First-principles data

1. methyl-functionalized amorphous SiO2 (model of SiOCH) with 2.8 Si-CH3/nm² and 1.4 OH/nm², reaction O-H* + SiH3(NiPr2) → O-SiH3* + HNiPr2 (SiH3(NiPr2) = (diisopropylamino)silane), 1.45 nm² surface unit cell: r2SCAN+rVV10 (remark: one patch of a glass that a learned potential made; the slab may have a lower form) length of the Si-O bond created by the reaction, measured in the product 1.64 Å
2. amorphous HfO2 with 6.7 OH per nm², reaction O-H* + SiMe3(NEt2) → O-SiMe3* + HNEt2 (SiMe3(NEt2) = (diethylamino)trimethylsilane), 1.19 nm² cell: r2SCAN+rVV10 (remark: one patch of a glass that a learned potential made) length of the Si-O bond created by the reaction, measured in the product 1.68 Å
3. hydroxylated α-Al2O3(0001), with 15.3 bridging OH per nm², reaction O-H* + O-SiMe2(NMe2)* → (O)2SiMe2* + HNMe2 (later ligand exchange; following O-H* + SiMe2(NMe2)2 → O-SiMe2(NMe2)* + HNMe2; the grafted Si is bonded to one O of the surface), 1.37 nm² cell: r2SCAN+rVV10 Si-O internuclear distance across the new bond in the optimized product structure 1.66 Å
4. Si(111) whose top-layer Si atoms each carry one H, etch step (*Si)3SiH + H2O(g) → (*Si)2SiH(OH) + *SiH (H2O breaking the Si-Si back bond), surface unit cell of 1.15 nm²: r2SCAN+rVV10 equilibrium length of the newly formed Si-O bond in the optimized product structure 1.67 Å, equilibrium length of the newly formed Si-H bond in the optimized product structure 1.50 Å
5. β-phase Si3N4 (0001) surface functionalized with NH2 at 6.0 groups/nm² and NH at 6.0 groups/nm², etch step (*N)2(*NH)Si(OCH3) + H2O(g) → (*N)2Si(OCH3)(OH)···*NH2 (H2O adding across the Si-N back bond (to *NH)), 1.50 nm² supercell: r2SCAN+rVV10 Si–O distance of the newly created bond at the product geometry 1.73 Å, N–H distance of the newly created bond at the product geometry 1.03 Å
6. Si0.5Ge0.5(100)-(2×1) surface, each dimer atom capped by one H, etch step (*Ge)(*GeH)(*Si)SiH + H2O(g) → (*Ge)(*Si)SiH(OH) + *GeH2 (H2O breaking the Si-Ge dimer bond), initial bond lengths at one Si site: Si–H 1.49 Å, Si–Si 2.36 Å, Si–Ge 2.40 and 2.45 Å, cell area 1.22 nm²: r2SCAN+rVV10 (remark: one random arrangement of the alloy) equilibrium length of the newly formed Si-O bond in the optimized product structure 1.65 Å, equilibrium length of the newly formed Ge-H bond in the optimized product structure 1.53 Å